Simulation summary

formula & case & theory & remark & doping reaction energy (reactant: rock-salt SrO, by-product: monoclinic HfO₂) [eV per Sr] & dopant-induced shift in the vacuum-level step ΔE_vac (dopant side minus far side) [eV] \\
\hline
a free-standing (001) film of 6 cation layers cut from antipolar orthorhombic (Pbca) Hf0.5Zr0.5O2 & indexed on a 10.0 × 5.2 × 5.1 Å cell, Hf and Zr in alternate planes, bare, doped with 1 Sr for Hf and 1 O vacancy per 53 Å² cell, dopants in the outermost cation layer & r2SCAN+rVV10 & not checked against measurements & -1.314 & -0.70 \\